Simulation summary

We ran BEEF-vdW on CuPt$_{2}$ (I4/mmm) and found that its average DOS within approximately ±0.2 eV of the Fermi level is 1.256 states/eV per atom, its mean carrier speed at the Fermi energy is 3.351 10⁵ m/s, its directionally averaged bare plasma frequency is 6.269 eV, its intraband plasma frequency ω$_{p}$ (E ∥ ab) is 6.737 eV, its unscreened plasma frequency along c is 5.207 eV and its bulk resistivity × MFP, directional mean is 6.275 10⁻¹⁶ Ω m².
We ran HSE06+D3(BJ) on NbTa$_{3}$S$_{8}$ (R$\bar{3}$m) and found that its ΔH$_{f}$ is -1.24 eV/atom.